{"compound": "Ti5Si3", "space_group": "P63/mcm", "system": "Si vacancy", "method": "RPBE + dilute-defect thermodynamics", "remark": "the same calculation in r2SCAN missed its lab check on diffusion in compounds", "effective formation energy at 300 °C in the stoichiometric crystal [eV]": 1.98, "effective formation energy at 300 °C with 0.2 at.% excess Si [eV]": 3.45, "effective formation energy at 300 °C with 0.2 at.% excess Ti [eV]": 1.07}
{"compound": "ScSi", "space_group": "Cmcm", "system": "Sc on Si's site", "method": "RPBE + dilute-defect thermodynamics", "remark": "not checked against measurements", "effective formation energy at 300 °C in the stoichiometric crystal [eV]": 3.91, "effective formation energy at 300 °C with 0.2 at.% excess Sc [eV]": 0.04, "effective formation energy at 300 °C with 0.2 at.% excess Si [eV]": 6.56}
{"compound": "tetragonal Os2Al3", "space_group": "No. 139", "system": "point defect Va_Al, Wyckoff multiplicity 2, site symmetry 4/mmm", "method": "r2SCAN + dilute-defect thermodynamics", "remark": "this method missed its lab check on diffusion in compounds; uses lower magnetic states in which it wasn't relaxed", "effective formation energy at 300 °C in the stoichiometric crystal [eV]": 3.92, "effective formation energy at 300 °C with 0.2 at.% excess Al [eV]": 4.46, "effective formation energy at 300 °C with 0.2 at.% excess Os [eV]": 3.39}
{"compound": "Al2Y", "space_group": "Fd-3m", "system": "Y on Al's site paired with interstitial Al, lowest such form found", "method": "RPBE + dilute-defect thermodynamics", "remark": "not checked against measurements", "effective formation energy at 300 °C in the stoichiometric crystal [eV]": 4.54, "effective formation energy at 300 °C with 0.2 at.% excess Al [eV]": 5.61, "effective formation energy at 300 °C with 0.2 at.% excess Y [eV]": 3.37}
{"compound": "Cu2Al3", "space_group": "P-3m1", "system": "Al vacancy, site of multiplicity 1 and symmetry -3m.", "method": "RPBE + dilute-defect thermodynamics", "remark": "the same calculation in r2SCAN missed its lab check on diffusion in compounds", "effective formation energy at 300 °C in the stoichiometric crystal [eV]": 0.31, "effective formation energy at 300 °C with 0.2 at.% excess Al [eV]": 0.32, "effective formation energy at 300 °C with 0.2 at.% excess Cu [eV]": 0.31}
{"compound": "orthorhombic Al2Ti", "space_group": "No. 65", "system": "point defect Al_i, Al split interstitial (Al-Al dumbbell on Al site) near ⟨001⟩, with a < b", "method": "RPBE + dilute-defect thermodynamics", "remark": "not checked against measurements", "effective formation energy at 300 °C in the stoichiometric crystal [eV]": 3.65, "effective formation energy at 300 °C with 0.2 at.% excess Al [eV]": 3.30, "effective formation energy at 300 °C with 0.2 at.% excess Ti [eV]": 4.01}
{"compound": "orthorhombic Al3Ni", "space_group": "No. 62", "system": "point defect Al_Ni", "method": "r2SCAN + dilute-defect thermodynamics", "remark": "not checked against measurements", "effective formation energy at 300 °C in the stoichiometric crystal [eV]": 1.66, "effective formation energy at 300 °C with 0.2 at.% excess Al [eV]": 0.16, "effective formation energy at 300 °C with 0.2 at.% excess Ni [eV]": 2.77}
{"compound": "ScAl", "space_group": "Pm-3m", "system": "Sc vacancy", "method": "PBEsol + dilute-defect thermodynamics", "remark": "the same calculation in r2SCAN missed its lab check on diffusion in compounds", "effective formation energy at 300 °C in the stoichiometric crystal [eV]": 0.78, "effective formation energy at 300 °C with 0.2 at.% excess Al [eV]": 0.28, "effective formation energy at 300 °C with 0.2 at.% excess Sc [eV]": 1.25}
{"compound": "orthorhombic NiSi", "space_group": "No. 62", "system": "point defect Si_Ni", "method": "r2SCAN + dilute-defect thermodynamics", "remark": "not checked against measurements", "effective formation energy at 300 °C in the stoichiometric crystal [eV]": 2.43, "effective formation energy at 300 °C with 0.2 at.% excess Ni [eV]": 4.20, "effective formation energy at 300 °C with 0.2 at.% excess Si [eV]": -0.03}
{"compound": "tetragonal Al3Ti", "space_group": "No. 139", "system": "point defect Va_Ti, D0₂₂ phase", "method": "PBEsol + dilute-defect thermodynamics", "remark": "the same calculation in r2SCAN missed its lab check on diffusion in compounds", "effective formation energy at 300 °C in the stoichiometric crystal [eV]": 1.47, "effective formation energy at 300 °C with 0.2 at.% excess Al [eV]": 0.51, "effective formation energy at 300 °C with 0.2 at.% excess Ti [eV]": 2.42}
{"compound": "cubic CoSi", "space_group": "No. 198", "system": "point defect Co_i, lowest-energy non-dumbbell interstitial found, in an open site", "method": "PBEsol + dilute-defect thermodynamics", "remark": "not checked against measurements", "effective formation energy at 300 °C in the stoichiometric crystal [eV]": 4.53, "effective formation energy at 300 °C with 0.2 at.% excess Co [eV]": 3.86, "effective formation energy at 300 °C with 0.2 at.% excess Si [eV]": 5.88}
{"compound": "orthorhombic Ni5Al3", "space_group": "No. 65", "system": "point defect Ni_Al, D2h site of multiplicity 2, lattice parameter a smaller than b", "method": "RPBE + dilute-defect thermodynamics", "remark": "not checked against measurements", "effective formation energy at 300 °C in the stoichiometric crystal [eV]": 0.41, "effective formation energy at 300 °C with 0.2 at.% excess Al [eV]": 0.83, "effective formation energy at 300 °C with 0.2 at.% excess Ni [eV]": 0.00}
{"compound": "monoclinic CuAl", "space_group": "No. 12", "system": "point defect Al_Cu, 2-fold Wyckoff position with site symmetry 2/m, cell angle β = 125°", "method": "PBEsol + dilute-defect thermodynamics", "remark": "not checked against measurements", "effective formation energy at 300 °C in the stoichiometric crystal [eV]": 0.52, "effective formation energy at 300 °C with 0.2 at.% excess Al [eV]": -0.07, "effective formation energy at 300 °C with 0.2 at.% excess Cu [eV]": 0.92}
{"compound": "orthorhombic Al6Re", "space_group": "No. 63", "system": "point defect Re_i, Re interstitial forming a Re-Al dumbbell on an Al lattice site, lowest found", "method": "PBEsol + dilute-defect thermodynamics", "remark": "not checked against measurements", "effective formation energy at 300 °C in the stoichiometric crystal [eV]": 2.73, "effective formation energy at 300 °C with 0.2 at.% excess Al [eV]": 3.82, "effective formation energy at 300 °C with 0.2 at.% excess Re [eV]": 1.18}
{"compound": "Cu3Al", "space_group": "Pmmn", "system": "Al on Cu's site, site of multiplicity 2 and symmetry mm2, with the a axis shorter than b", "method": "RPBE + dilute-defect thermodynamics", "remark": "not checked against measurements", "effective formation energy at 300 °C in the stoichiometric crystal [eV]": 0.34, "effective formation energy at 300 °C with 0.2 at.% excess Al [eV]": 0.08, "effective formation energy at 300 °C with 0.2 at.% excess Cu [eV]": 0.59}
{"compound": "tetragonal Al3Nb", "space_group": "No. 139", "system": "point defect Nb_i, tI8 (D0_22) structure, in an interstitial hole, non-split, lowest formation energy among the sites found", "method": "RPBE + dilute-defect thermodynamics", "remark": "not checked against measurements", "effective formation energy at 300 °C in the stoichiometric crystal [eV]": 6.69, "effective formation energy at 300 °C with 0.2 at.% excess Al [eV]": 8.31, "effective formation energy at 300 °C with 0.2 at.% excess Nb [eV]": 5.47}
{"compound": "orthorhombic TiSi2", "space_group": "No. 70", "system": "point defect Si_i, in an interstitial hole, non-split, lowest formation energy among the sites found, lattice parameters in the order c > b > a", "method": "r2SCAN + dilute-defect thermodynamics", "remark": "not checked against measurements", "effective formation energy at 300 °C in the stoichiometric crystal [eV]": 2.37, "effective formation energy at 300 °C with 0.2 at.% excess Si [eV]": 1.30, "effective formation energy at 300 °C with 0.2 at.% excess Ti [eV]": 3.15}
{"compound": "hexagonal TaSi2", "space_group": "No. 180", "system": "point defect Va_Si", "method": "RPBE + dilute-defect thermodynamics", "remark": "the same calculation in r2SCAN missed its lab check on diffusion in compounds", "effective formation energy at 300 °C in the stoichiometric crystal [eV]": 1.77, "effective formation energy at 300 °C with 0.2 at.% excess Si [eV]": 2.66, "effective formation energy at 300 °C with 0.2 at.% excess Ta [eV]": 0.75}
{"compound": "Al3V", "space_group": "I4/mmm", "system": "Al vacancy, site of multiplicity 4 and symmetry -4m2, D022 structure", "method": "r2SCAN + dilute-defect thermodynamics", "remark": "this method missed its lab check on diffusion in compounds; uses lower magnetic states in which it wasn't relaxed", "effective formation energy at 300 °C in the stoichiometric crystal [eV]": 2.20, "effective formation energy at 300 °C with 0.2 at.% excess Al [eV]": 2.65, "effective formation energy at 300 °C with 0.2 at.% excess V [eV]": 1.86}
{"compound": "hexagonal Al3Y", "space_group": "No. 194", "system": "point defect Y_Al", "method": "PBEsol + dilute-defect thermodynamics", "remark": "not checked against measurements", "effective formation energy at 300 °C in the stoichiometric crystal [eV]": 2.50, "effective formation energy at 300 °C with 0.2 at.% excess Al [eV]": 4.10, "effective formation energy at 300 °C with 0.2 at.% excess Y [eV]": 0.00}
{"compound": "orthorhombic ZrAl", "space_group": "No. 63", "system": "point defect Zr_i, lowest-energy non-dumbbell interstitial found, in an open site", "method": "r2SCAN + dilute-defect thermodynamics", "remark": "not checked against measurements; uses lower magnetic states in which it wasn't relaxed", "effective formation energy at 300 °C in the stoichiometric crystal [eV]": 3.90, "effective formation energy at 300 °C with 0.2 at.% excess Al [eV]": 4.58, "effective formation energy at 300 °C with 0.2 at.% excess Zr [eV]": 3.22}
{"compound": "OsAl", "space_group": "Pm-3m", "system": "Os vacancy", "method": "r2SCAN + dilute-defect thermodynamics", "remark": "this method missed its lab check on diffusion in compounds; uses lower magnetic states in which it wasn't relaxed", "effective formation energy at 300 °C in the stoichiometric crystal [eV]": 1.49, "effective formation energy at 300 °C with 0.2 at.% excess Al [eV]": 0.99, "effective formation energy at 300 °C with 0.2 at.% excess Os [eV]": 2.00}
{"compound": "tetragonal Zr2Si", "space_group": "No. 140", "system": "point defect Va_Si", "method": "PBEsol + dilute-defect thermodynamics", "remark": "the same calculation in r2SCAN missed its lab check on diffusion in compounds", "effective formation energy at 300 °C in the stoichiometric crystal [eV]": 2.44, "effective formation energy at 300 °C with 0.2 at.% excess Si [eV]": 4.06, "effective formation energy at 300 °C with 0.2 at.% excess Zr [eV]": 0.40}
{"compound": "orthorhombic HfAl", "space_group": "No. 63", "system": "point defect Al_i, lowest-energy non-dumbbell interstitial found, in an open site", "method": "PBEsol + dilute-defect thermodynamics", "remark": "not checked against measurements", "effective formation energy at 300 °C in the stoichiometric crystal [eV]": 3.09, "effective formation energy at 300 °C with 0.2 at.% excess Al [eV]": 2.51, "effective formation energy at 300 °C with 0.2 at.% excess Hf [eV]": 3.68}
{"compound": "Al3Ta", "space_group": "I4/mmm", "system": "Ta on Al's site, site of multiplicity 2 and symmetry 4/mmm, D022 structure", "method": "RPBE + dilute-defect thermodynamics", "remark": "not checked against measurements", "effective formation energy at 300 °C in the stoichiometric crystal [eV]": 1.16, "effective formation energy at 300 °C with 0.2 at.% excess Al [eV]": 2.71, "effective formation energy at 300 °C with 0.2 at.% excess Ta [eV]": 0.00}
{"compound": "orthorhombic ZrSi", "space_group": "No. 63", "system": "point defect Zr_i, lowest-energy non-dumbbell interstitial found, in an open site", "method": "r2SCAN + dilute-defect thermodynamics", "remark": "not checked against measurements", "effective formation energy at 300 °C in the stoichiometric crystal [eV]": 9.19, "effective formation energy at 300 °C with 0.2 at.% excess Si [eV]": 10.83, "effective formation energy at 300 °C with 0.2 at.% excess Zr [eV]": 6.92}
{"compound": "hexagonal NbSi2", "space_group": "No. 180", "system": "point defect Nb_i, (Nb-Si)_Si dumbbell interstitial, roughly ∥ ⟨2-12⟩", "method": "RPBE + dilute-defect thermodynamics", "remark": "not checked against measurements", "effective formation energy at 300 °C in the stoichiometric crystal [eV]": 5.67, "effective formation energy at 300 °C with 0.2 at.% excess Nb [eV]": 3.50, "effective formation energy at 300 °C with 0.2 at.% excess Si [eV]": 7.73}
{"compound": "cubic Al3Li", "space_group": "No. 221", "system": "point defect Va_Al", "method": "r2SCAN + dilute-defect thermodynamics", "remark": "this method missed its lab check on diffusion in compounds", "effective formation energy at 300 °C in the stoichiometric crystal [eV]": 0.92, "effective formation energy at 300 °C with 0.2 at.% excess Al [eV]": 0.95, "effective formation energy at 300 °C with 0.2 at.% excess Li [eV]": 0.89}
{"compound": "hexagonal Zr4Al3", "space_group": "No. 191", "system": "point defect Va_Zr, site of multiplicity 2 and symmetry -6m2", "method": "r2SCAN + dilute-defect thermodynamics", "remark": "this method missed its lab check on diffusion in compounds; uses lower magnetic states in which it wasn't relaxed", "effective formation energy at 300 °C in the stoichiometric crystal [eV]": 3.83, "effective formation energy at 300 °C with 0.2 at.% excess Al [eV]": 3.15, "effective formation energy at 300 °C with 0.2 at.% excess Zr [eV]": 4.51}
{"compound": "orthorhombic ZrSi2", "space_group": "No. 63", "system": "point defect Zr_Si, Wyckoff site with 4 equivalent positions per conventional cell, point symmetry m2m, lowest such form identified", "method": "RPBE + dilute-defect thermodynamics", "remark": "not checked against measurements", "effective formation energy at 300 °C in the stoichiometric crystal [eV]": 3.77, "effective formation energy at 300 °C with 0.2 at.% excess Si [eV]": 5.31, "effective formation energy at 300 °C with 0.2 at.% excess Zr [eV]": 0.72}
{"compound": "cubic Al3Zr", "space_group": "No. 221", "system": "point defect Al_Zr", "method": "r2SCAN + dilute-defect thermodynamics", "remark": "not checked against measurements", "effective formation energy at 300 °C in the stoichiometric crystal [eV]": 1.65, "effective formation energy at 300 °C with 0.2 at.% excess Al [eV]": 0.76, "effective formation energy at 300 °C with 0.2 at.% excess Zr [eV]": 2.71}
{"compound": "cubic Mo3Al", "space_group": "No. 223", "system": "point defect Mo_Al", "method": "PBEsol + dilute-defect thermodynamics", "remark": "not checked against measurements", "effective formation energy at 300 °C in the stoichiometric crystal [eV]": 1.35, "effective formation energy at 300 °C with 0.2 at.% excess Al [eV]": 2.70, "effective formation energy at 300 °C with 0.2 at.% excess Mo [eV]": 0.00}